DFT results

compound, space group, system, functional, result
KLiMn3O6, C2, at 4 GPa, PBEsol, d_max from O to its first coordination shell 2.146 Å; dilatation ΔV/V -5.237 %
tantalum pentoxide (Ta2O5), C2/m, uniaxially strained by -1.6% along [010], PBEsol, d_max from O to its first coordination shell 2.066 Å; average transverse strain 1.566 %
Ti2WHfO8, Cmmm, uniaxially strained by -1% along [100], r2SCAN, d_max from O to its first coordination shell 2.094 Å; average transverse strain 0.156 %
orthorhombic barium titanate, -, uniaxially strained by -1.5% along [010], PBEsol, d_max from O to its first coordination shell 1.997 Å; average transverse strain 0.207 %